Within r²SCAN+U, Cd2Ta2O7 [Fd-3m] is found to have a bulk elastic modulus of 174 GPa.
Within r²SCAN+rVV10, interstitial Cu in K8Hg2In5VTe16 [I-4m2] is found to have a binding energy Eb of one inserted Cu atom of 0.04 eV, a change in cell volume induced by one extra copper atom of 11.0 Å^3 and a Cu-induced change in net cell magnetic moment (one atom added) of 1 Bohr magnetons.
CrO(PO₄) [No. 85] was studied in r2SCAN, where its shear modulus of elasticity equals 31 GPa and its Young's modulus of elasticity equals 74 GPa.
Within r2SCAN, Ti₂Ga₅Ge [No. 115] is found to have a volume of 15.4 Å³/atom.
A neutral oxygen vacancy in Sc₃GaO₆ [No. 206] was studied in r2SCAN, where its ΔM_tot per vacancy equals 0.00 Bohr magnetons.
Within r2SCAN, the (110) surface of Mn3Fe [Pmmm] (remark: on (110), N next to Fe and Mn, H to Fe) is found to have a dissociation barrier of adsorbed NH₃ (r2SCAN) of 0.83 eV, a dissociative adsorption barrier of gas-phase NH₃ (r2SCAN) of 0.05 eV and a r2SCAN TS energy for NH₃ dissociation relative to the gas-phase molecule and clean surface of 0.05 eV.
Ba₃Si₂O₇ [No. 14] was studied in r²SCAN, of the electrons alone, at long wavelengths, where its refractive index equals 1.700 and its birefringence equals 0.022.
MnAlN₂ [No. 122] was studied in r²SCANh, where its E_f equals -0.89 eV per atom.